Calculated properties

* InGaZnO<sub>4</sub> (amorphous, quench rate = 270 K/ps), O atom (bonded to 1 In, 1 Ga and 1 Zn at 1.82 to 2.06 Å), melt-quench model no. 3, without defects: r2SCAN with semicore states (remark: such values missed their lab check; a learned potential made the glass) nuclear quadrupole coupling constant C_Q of ¹⁷O -4.87 MHz
* a-SiO<sub>2</sub> (4.1 OH/nm²), phenylphosphonic acid adsorbed, in-plane cell area 1.45 nm², pressure of the gas 10 Pa: transition-state theory on r2SCAN+rVV10 (remark: not checked against measurements; one patch of a glass that a learned potential made; the slab has a lower form) log₁₀ of the equilibrium fractional surface coverage of the undissociated molecule at 250 °C, reactions excluded -0.4
* CH<sub>3</sub>C(CH)CH<sub>2</sub>(ads) → CH<sub>3</sub>C(CH)CH(ads) + H(ads) on the Mo(110) surface: rev-vdW-DF2 (remark: not checked against measurements) ΔE<sub>rxn</sub> (species adsorbed separately) -0.44 eV
* monoclinic O<sub>2</sub>Zr (P2<sub>1</sub>/c, #14), N<sub>i</sub> defect, charge -2, spin 1/2, about C1 symmetry, nucleus: Zr with 7 O at 2.08 to 2.40 Å and 1 N at 2.12 Å, 2.12 Å from the atom with the most spin: DD-PBE0 on HSE06 geometries (remark: this charge is never the stable one) quadrupolar coupling constant of ⁹¹Zr 31.3 MHz, Voronoi atomic spin population ρ -0.018 electrons
* Ru(0001) (clean surface), (cyclopentadienyl)tris(dimethylamido)hafnium adsorbed on a full inhibitor layer of HCOOH (bound by HCOOH → CHO2* + ½ H2; 7.6 per nm²), less one molecule per cell,, 1.57 nm² surface unit cell: transition-state theory on optB88-vdW//r2SCAN+rVV10 (remark: not checked against measurements; with estimated vibrations) activation energy of non-dissociative desorption at 250 °C (Arrhenius) 1.09 eV, decadic logarithm of the molecular desorption rate constant in s⁻¹ at 150 °C 6.2, decadic logarithm of the molecular desorption rate constant in s⁻¹ at 250 °C 8.7, decadic logarithm of the molecular desorption rate constant in s⁻¹ at 350 °C 10.3
* MoAl5 (P6322): rev-vdW-DF2 enthalpy of formation at 298 K (harmonic approximation) -0.228 eV per atom
* interstitial Ca in amorphous Si<sub>3</sub>N<sub>4</sub>, charge state 0, ground-state site in each structural model, averaged over models: DFT-r2SCAN (remark: not checked against measurements; a learned potential made the glass; the guest binds to a flaw of the glass in some cells) incorporation energy with respect to bulk Ca -2.04 eV, solution energy (atomic Ca reference) -4.15 eV
* WO<sub>2</sub>F adsorbate on W(110): rev-vdW-DF2 (remark: this method missed its lab check on binding energies) Gibbs adsorption energy within the harmonic approximation at 200 °C and 10 Pa -3.76 eV, Gibbs adsorption energy within the harmonic approximation at 300 °C and 10 Pa -3.46 eV, Gibbs adsorption energy within the harmonic approximation at 400 °C and 10 Pa -3.17 eV
* diamond cubic Si, Zn<sub>Si</sub> defect, total magnetic moment 1 μB for q = -1 and 0 μB for q = -2: DD-r2SCAN + one-dimensional multiphonon theory with HSE06 coupling (remark: the carrier changes its orbital on the way; this level is far from its measurements; other routes probably dominate; such values missed their lab check badly, and real capture can be far faster) electron trapping cross-section at 300 K, direct multiphonon mechanism, trap charge -1 before capture 7.5e-20 cm²
* C + Sn system (two neutral atoms in free space), lowest-energy electronic solution found, head-on encounter, energy as E<sub>CM</sub>: scalar-relativistic r2SCAN (remark: not checked against measurements) minimum approach distance at an energy of 1 eV 1.534 Å, minimum approach distance at an energy of 3 eV 1.459 Å, minimum approach distance at an energy of 10 eV 1.307 Å, minimum approach distance at an energy of 30 eV 1.104 Å, minimum approach distance at an energy of 100 eV 0.848 Å, minimum approach distance at an energy of 300 eV 0.634 Å
* gas-phase dissociative ionization e⁻ + Rh(thd)(CO) → Rh(thd) + CO⁺ + 2 e⁻, thd: 2,2,6,6-tetramethyl-3,5-heptanedionato: ωB97M-V//ωB97X-D3(BJ) (remark: not checked against measurements; a ground state's spin is unsure; spin-contaminated) 0 K thermochemical limit for the reaction 16.24 eV
* AlAu (P2<sub>1</sub>/m, #11), J ∥ [1-10] on (111), single crystal, Fuchs-Sondheimer-type diffuse surfaces with p = 0: r2SCAN + a Boltzmann size-effect model (remark: not checked against measurements; its bulk resistivity comes from a calculation that missed its lab check) electrical resistivity as a 5 nm thin film at 295 K 39.2 μΩ·cm, electrical resistivity as a 10 nm thin film at 295 K 28.4 μΩ·cm, electrical resistivity as a 20 nm thin film at 295 K 22.7 μΩ·cm
* aqueous-phase [RuO<sub>2</sub>F<sub>2</sub>(H<sub>2</sub>O)], trigonal bipyramidal, triplet: B3LYP-D4/C-PCM with no outer waters highest harmonic frequency 3764 cm^-1
* pristine TiN(100), reaction [C2H3O2]* + MoOCl4 → Cl* + [C2H3O2]MoOCl3* at a full inhibitor layer of acetic acid (bound by AcOH → C2H3O2* + ½ H2; 5.6 per nm²), 1.78 nm² surface unit cell: r2SCAN+rVV10 (remark: not checked against measurements; an unconfirmed saddle) energy of the transition state with respect to the separated reactants -0.05 eV
* the gas-phase dissociative electron attachment e⁻ + ZrCl2(OMe) → ZrCl2⁻ + OCH3: PBE0-D3(BJ)//ωB97X-D3(BJ) (remark: not checked against measurements) 0 K thermochemical limit for the reaction 3.81 eV
* the reaction PH3* → PH2* + H* on Ir(111): RPBE//rev-vdW-DF2 (remark: not checked against measurements) ΔE<sub>rxn</sub> (species adsorbed separately) -0.65 eV
* gas-phase reaction [GaH2(OH)]2 → 2 GaH2(OH): a collision-limit estimate on CCSD(T)//PBE0-D3(BJ) (remark: not checked against measurements) log10(k∞,max/s⁻¹) at 200 °C -1.0, log10(k∞,max/s⁻¹) at 300 °C 2.4, log10(k∞,max/s⁻¹) at 400 °C 4.8
* β-phase Si<sub>3</sub>N<sub>4</sub> (0001) surface with areal densities of 6.0 NH<sub>2</sub>/nm² and 6.0 NH/nm², band of the rock of CH3 bonded to N (mixed with the antisymmetric deformation of CH3 bonded to N; the highest in wavenumber of 4 such; one mode per cell) at the reacting site after the step N-H* + SiMe3(NMe2) → N-SiMe2(NMe2)* + CH4, 1.5 nm² supercell: r2SCAN+rVV10 (remark: not checked against measurements; the product may have lower forms) surface-normal component of the infrared intensity per cell 10 km/mol
* bare Rh(111) slab, C atom (bonded to 3 H and C; C-C 1.51 Å) of intact adsorbed acetylacetone (enol), coverage 1.01 × 10¹⁴ cm⁻²: r2SCAN ΔSCF on r2SCAN+rVV10 geometries (remark: its lab check passed, but had no case like this) carbon 1s electron binding energy below the Fermi level after calibration against a single experimental peak 284.27 eV
* sinoite (N<sub>2</sub>OSi<sub>2</sub>), Ge<sub>Si</sub> defect: DFT-r2SCAN Q<sub>Bader</sub>(Ge), q = 0 2.31 e, Q<sub>Bader</sub>(Ge), q = -2 1.30 e
* substitutional Ir on the Ta site in amorphous Ta<sub>4</sub>N<sub>5</sub>, averaged over sites: DFT-r2SCAN (remark: not checked against measurements; a learned potential made the glass; sites were chosen for an easy hop of the host's atom) hopping barrier to a neighbouring vacant Ta site 1.21 eV
* gaseous Ru(chd)(CO)3, name: tricarbonyl(1,3-cyclohexadiene)ruthenium: ωB97X-D3(BJ) shortest centre–ligand Ru–C bond distance 1.914 Å, center-to-ligand d<sub>max</sub>(Ru–C) 2.178 Å, C-Ru-C bond angle (min.) 94 degrees, θ<sub>max</sub>(C–Ru–C) 99 degrees, smallest C-Ru-chd angle 118 degrees, largest C-Ru-chd angle 121 degrees
* surface decomposition of TiBr<sub>4</sub>* to TiBr<sub>3</sub>* + Br* on the Al termination of Al<sub>3</sub>Ti(110): RPBE//rev-vdW-DF2 (remark: the program warned about an electronic state; no saddle was found on the path) energy barrier of the proposed pathway from the adsorbed reactant 0.21 eV
* CuAu-ordered GaAlAs2 (P-4m2), interstitial Mo, an ordered alloy: DFT-HSE06 (remark: a lower state may be missing; this method missed its lab check on levels) zero-phonon line for electron capture in charge state +1 0.94 eV, structural relaxation energy after a defect of charge +1 captures an electron 0.15 eV, mean phonon energy E<sub>ph</sub> for capture of an electron by the +1 charge state 29 meV, lower-bound estimate of the Huang–Rhys parameter S for electron trapping in charge state +1 5.3, classical energy barrier to non-radiative electron capture by the defect in charge state +1 1.01 eV, vertical emission energy for radiative electron capture by the +1 state 0.78 eV
* amorphous phase of GeS<sub>2</sub>, one He atom, lowest-energy site in one cell, centered 3.29 Å from the nearest atom of the pristine glass, shortest contact He–S 3.29 Å: PBE0-D3(BJ) on r2SCAN+rVV10 geometries (remark: not checked against measurements; a learned potential made the glass) insertion energy (from the gas phase, negative when bound) -0.04 eV
* the gas-phase ligand exchange WCl5 + Zn(C2H5)2 → W(C2H5)Cl4 + Zn(C2H5)Cl: ωB97M-V//ωB97X-D3(BJ) (remark: not checked against measurements; strong spin-orbit coupling is left out) activation enthalpy ΔH‡ at 298 K for the doublet pathway from isolated reactants -23.9 kJ mol⁻¹
* reaction of NbF<sub>5</sub> with Si<sub>2</sub>Cl<sub>6</sub> to form Nb(SiCl<sub>3</sub>)F<sub>4</sub> and SiCl<sub>3</sub>F in the gas phase: ωB97X-D3(BJ) ΔS‡ (298 K, 1 bar, singlet path, vs. separated reactants) -189.4 J/(mol K), ZPE contribution to ΔH‡ relative to the separated reactants on the singlet surface 3.4 kJ mol⁻¹
* bare Cu(111), reaction HfCl4 → HfCl3* + Cl* at a full inhibitor layer of pivalic acid (bound by tBuCOOH → C5H9O2* + ½ H2; 3.4 per nm²), 1.48 nm² cell: optB88-vdW//r2SCAN+rVV10 (remark: not checked against measurements; the inhibitors move aside, over an unknown barrier) ΔE, separated reactants → adsorbed products -1.06 eV
* the reaction Ti(cyclo[CCHCHCHCHCH])* → Ti* + cyclo[CCHCHCHCHCH]* on Al-terminated γ-TiAl(110): r2SCAN+rVV10//rev-vdW-DF2 (remark: this method puts whole depositions too far uphill; the energy of spin polarization is rev-vdW-DF2's; the slab's lower magnetic state isn't used) ΔE<sub>rxn</sub> (species adsorbed separately) 1.97 eV
* dissociation of gaseous ZrF<sub>2</sub>(OH)<sub>2</sub>⁻ into ZrF<sub>2</sub>(OH) and OH⁻: ωB97M-V//ωB97X-D3(BJ) (remark: not checked against measurements; the ion is at best metastable; a dipole-bound anion wouldn't show in this basis) dissociation energy (T = 0 K) 3.65 eV
* bare WC(0001), ending in W, reaction aniline → NHPh* + H* (by N-H scission), 0.88 nm² surface unit cell: r2SCAN+rVV10 Bader atomic charge of the W atom taking part in the reaction, at the transition state 1.00 e, Bader atomic charge of the N atom taking part in the reaction, at the transition state -1.20 e, Bader atomic charge of the H atom taking part in the reaction, at the transition state 0.00 e
* D022 Pd<sub>3</sub>Ta: r2SCAN + Boltzmann transport with electron-phonon scattering (remark: this method missed its lab check on Hall coefficients for a constant mean free path) normal Hall coefficient at 295 K (low field along a, negative for n-type conduction) 4.09 ×10⁻¹⁰ m³/C, ordinary Hall coefficient R<sub>0</sub> in the low-field limit (T = 295 K, H ∥ c, negative for electrons) 3.33 ×10⁻¹⁰ m³/C, directionally averaged low-field Hall coefficient R<sub>0</sub> at T = 295 K 3.83 ×10⁻¹⁰ m³/C, phonon-limited Hall mobility at 295 K from direction-averaged transport coefficients 39 cm2/V·s